Simulation summary

r²SCAN+rVV10 predicts that cesium titanium gallium antimonide (CsTi3GaSb4) in P6/mmm, no. 191 (remark: the magnetic order is undecided) has a net magnetization of 0.22 Bohr magnetons per atom.